{"compound": "W5N6", "space_group": "#193", "system": "N and W on each other's sites, charge: 0", "method": "r2SCAN meta-GGA", "remark": "ends as another defect, in which an exchanged atom lies far from the site that it was given", "formation energy of a close antisite pair [eV]": 7.04}
{"compound": "Mn", "space_group": "I-43m", "system": "(211) surface, ending in Mn (out of 6 Mn) over Mn", "method": "r2SCAN meta-GGA", "E_vac − E_F [eV]": 3.83, "experiment": "Mn (I-43m): work function 4.1 eV (photoelectric)"}
{"compound": "NiPtSb4", "space_group": "#10", "system": "(001) surface, top layer Sb, then Pt", "method": "r2SCAN meta-GGA", "E_vac − E_F [eV]": 4.74}
{"compound": "Al4SbAs3", "space_group": "P-43m", "system": "(210) surface, ending in half a plane of SbAs over Al, from the bulk band edges", "method": "HSE06 hybrid DFT", "EA [eV]": 4.48}
{"compound": "cesium hexafluorozirconate (Cs2ZrF6)", "space_group": "#164", "system": "native fluorine interstitial (F_i)", "method": "HSE06 hybrid DFT", "(+/0) thermodynamic transition level above the valence band edge [eV]": 1.00, "(+/0) thermodynamic transition level below the conduction band edge [eV]": 8.21, "(0/−) thermodynamic transition level above the valence band edge [eV]": 2.82, "(0/−) thermodynamic transition level below the conduction band edge [eV]": 6.39}
{"compound": "Ba2BiScO6", "space_group": "#225", "system": "(311) surface, top layer half a plane of Bi, then BaO3", "method": "r2SCAN meta-GGA", "surface energy [J/m2]": 1.07}
{"compound": "La2Pd4GaSi3", "space_group": "P-4m2", "system": "(100) surface, ending in LaPd2GaSi over LaPd2Si2", "method": "r2SCAN meta-GGA", "E_vac − E_F [eV]": 3.96}
{"compound": "Sr4SbAsO", "space_group": "#107", "system": "hydrogen interstitial (H_i)", "method": "HSE06 hybrid DFT", "(+/−) thermodynamic transition level above the valence band edge [eV]": 0.90, "(+/−) thermodynamic transition level below the conduction band edge [eV]": 0.84}